Within r²SCAN, the (001) surface of scandium titanium oxide ScTiO in #129 is found to have a surface energy of 1.15 J m-2. The (101) surface of YGe3 in Cmcm was studied in GGA-PBEsol, where its surface energy equals 1.10 J m-2. The (001) surface of barium palladium sulfide BaPd2S4 in #11 was studied in r²SCAN (remark: may be polar), where its surface energy equals 0.67 J m-2. a (110)-oriented perovskite lanthanum lutetium oxide surface was studied in r²SCAN, where its surface energy equals 1.44 J m-2. a (110)-oriented CdBeGe2N4 surface in #82 was studied in r²SCAN, where its surface energy equals 1.72 J m-2. Within r²SCAN, the (22-1) surface of NaScGe2O6 in C2/c is found to have a surface energy of 1.04 J m-2. The (13-3) surface of mercury cadmium telluride HgCd2Te3 in #9 was studied in r2SCAN+rVV10, where its surface energy equals 0.33 J m-2. Within r²SCAN, a (201)-oriented intermetallic Sc2Mn3Al surface in #5 is found to have a surface energy of 1.76 J m-2.